Computed values

## m-hafnia, complex formed by scandium substituting for hafnium and aluminum substituting for hafnium
PBE0 results
pair binding energy (isolated defects minus complex) for Al_Hf^{-1} + Sc_Hf^{-1} -> (Al_Hf–Sc_Hf)^{-2}: -0.10 eV